DFT results

GFN1-xTB (tight binding) predicts that orthorhombic Ge5Si (No. 44) (-0.75% (001) biaxial strain) has an E_strain of 0.957 meV atom⁻¹ and an average of the two in-plane principal stresses (tension taken as positive) of -0.854 GPa.

SevenNet-l3i5 (machine-learned potential) gives monoclinic Hf2Sn2S7Se (No. 8) (+1% axial strain in the [001] direction) an E_strain of 0.390 meV atom⁻¹ and an applied uniaxial stress (σ > 0 for tension) of 0.501 GPa.

r²SCAN+rVV10 predicts that orthorhombic Sn2WMoS8 (No. 25) (-1.5% (100) biaxial strain) (remark: doubtful: it includes the strain energy of another functional's geometry) has an E_strain of -4.944 meV atom⁻¹.

GFN1-xTB (tight binding) predicts that trigonal Ge2Si (No. 156) (uniaxially strained by +2% along [11-20], zero transverse strain) has an E_strain of 3.524 meV atom⁻¹ and an applied uniaxial stress (σ > 0 for tension) of 2.368 GPa.

GFN1-xTB (tight binding) predicts that monoclinic WMoS2Se2 (No. 8) (-1% (100) biaxial strain) has an E_strain of 2.221 meV atom⁻¹ and an average of the two in-plane principal stresses (tension taken as positive) of -1.993 GPa.

PET-MAD-S 1.6 (machine-learned potential) gives trigonal Ag2InSn (No. 156) (+0.8% (0001) biaxial strain) an E_strain of 0.710 meV atom⁻¹ and an average of the two in-plane principal stresses (tension taken as positive) of 0.622 GPa.

PBE+D3 predicts that tetragonal CdHgBr4 (No. 115) (-1% (001) biaxial strain) has an E_strain of 0.435 meV atom⁻¹ and an average of the two in-plane principal stresses (tension taken as positive) of -0.200 GPa.

Stillinger-Weber (force field) gives rhombohedral ZnS (No. 160) (applied [11-20]–[0001] shear of +4.5%) an E_strain of 2.748 meV atom⁻¹ and a shearing stress of 1.037 GPa.